| Crystal | System | Functional | Remark | Segregation energy relative to a substitutional site in bulk Ru (negative = favorable segregation) [eV] |
|---|---|---|---|---|
| Mg at the symmetric [1-210] tilt grain boundary with (10-12) boundary plane in hcp Ru | substituting for Ru 2.9 Å from the boundary plane, one solute atom per 0.69 nm² | r2SCAN meta-GGA | this method missed its lab check | -0.23 |